* Al6Cu2Mo2Ta (Cm), (001)-plane biaxial strain: +1.6%: DFT (PBE) density of states within about 0.4 eV of the Fermi level 0.459 states/eV per atom, energy relative to the unstrained cell 4.409 meV/atom, mean in-plane stress, positive in tension 2.860 GPa